Calculated properties

With PBEsol (partly with r²SCAN force constants) + T-matrix and Boltzmann transport, we obtain for In-site Ca in cubic indium sesquioxide (In site with C2 symmetry, charge state +1, free-carrier scattering neglected, defect concentration 1 × 10²⁰ cm⁻³) (remark: the same calculation in r2SCAN missed its lab check on dopants that give free carriers; the defect's scattering is probably a little low) a mean phonon-defect scattering rate τ⁻¹ at 0.5 THz from the force-constant perturbation VK alone of 0.099 ns⁻¹, a mean phonon-defect scattering rate τ⁻¹ at 1 THz from the force-constant perturbation VK alone of 1.6 ns⁻¹, a mean phonon-defect scattering rate τ⁻¹ at 1.5 THz from the force-constant perturbation VK alone of 9.7 ns⁻¹, a mean phonon-defect scattering rate τ⁻¹ at 2 THz from the force-constant perturbation VK alone of 38 ns⁻¹, a mean phonon-defect scattering rate τ⁻¹ at 3 THz from the force-constant perturbation VK alone of 77 ns⁻¹ and a mean phonon-defect scattering rate τ⁻¹ at 4 THz from the force-constant perturbation VK alone of 72 ns⁻¹.

With HSE06 (partly with r²SCAN force constants) + T-matrix and Boltzmann transport, we obtain for As at an interstitial site in monoclinic gallia (net charge +5 per defect, number density 1 x 10^20/cm^3, scattering by free charge carriers excluded) (remark: the same calculation in r2SCAN missed its lab check on dopants that give free carriers; the defect's scattering is probably a little low; the longest shear waves are probably too slow) a mean phonon-defect scattering rate τ⁻¹ at 1 THz from the force-constant perturbation VK alone of 5.8 ns⁻¹.

With r²SCAN + T-matrix and Boltzmann transport, we obtain for Al-site Bi in alpha-aluminium oxide (R-3c, #167) (net charge +2 per defect, number density 1 x 10^20/cm^3, scattering by free charge carriers excluded) (remark: this method missed its lab check on dopants that give free carriers; the defect's scattering is probably a little low) a mean phonon-defect scattering rate τ⁻¹ at 2 THz from the force-constant perturbation VK alone of 0.42 ns⁻¹, a mean phonon-defect scattering rate τ⁻¹ at 3 THz from the force-constant perturbation VK alone of 2.3 ns⁻¹, a mean phonon-defect scattering rate τ⁻¹ at 4 THz from the force-constant perturbation VK alone of 8.1 ns⁻¹, a mean phonon-defect scattering rate τ⁻¹ at 6 THz from the force-constant perturbation VK alone of 63 ns⁻¹, a mean phonon-defect scattering rate τ⁻¹ at 8 THz from the force-constant perturbation VK alone of 130 ns⁻¹ and a mean phonon-defect scattering rate τ⁻¹ at 12 THz from the force-constant perturbation VK alone of 170 ns⁻¹.

Calculations on Si-site Y in 3C-carborundum (neutral charge state, 1 unpaired electron, defect concentration 1 × 10²⁰ cm⁻³) with r²SCAN + T-matrix and Boltzmann transport (remark: this method missed its lab check; leaves out scattering by the defect's spin or reorientation) yield a mean phonon-defect scattering rate τ⁻¹ at 2 THz from the force-constant perturbation VK alone of 0.76 ns⁻¹, a mean phonon-defect scattering rate τ⁻¹ at 3 THz from the force-constant perturbation VK alone of 5.5 ns⁻¹, a mean phonon-defect scattering rate τ⁻¹ at 4 THz from the force-constant perturbation VK alone of 39 ns⁻¹, a mean phonon-defect scattering rate τ⁻¹ at 6 THz from the force-constant perturbation VK alone of 220 ns⁻¹, a mean phonon-defect scattering rate τ⁻¹ at 8 THz from the force-constant perturbation VK alone of 130 ns⁻¹ and a mean phonon-defect scattering rate τ⁻¹ at 12 THz from the force-constant perturbation VK alone of 56 ns⁻¹.